{"formula": "bilayer of GaSe-type Ga2SSe (S-Ga-Ga-Se from the bottom) on GaS sliding from AbbA BccB to AbbA CaaC stacking", "case": "sites lettered from the bottom, anions in capitals, strained to a common lattice", "xc": "DFT-LDA", "remark": "not checked against measurements", "peak interlayer shear stress (out of AbbA BccB stacking) [MPa]": 327}
{"formula": "bilayer of GaSe-type GaInSe2 (Se-Ga-In-Se from the bottom) on GaSe-type GaInSe2 (Se-In-Ga-Se from the bottom) sliding from AbbA BccB to AbbA CaaC stacking", "case": "sites lettered from the bottom, anions in capitals", "xc": "r²SCAN+rVV10", "remark": "not checked against measurements; the shear stress is rough", "ideal interlayer shear strength [MPa]": 300}
{"formula": "parallel-oriented bilayer of PtS2 undergoing interlayer sliding from AbC AbC to AbC BcA order", "case": "sites lettered from the bottom, anions in capitals", "xc": "optB86b-vdW", "remark": "not checked against measurements", "peak sliding shear stress from the AbC AbC stacking configuration [MPa]": 1129}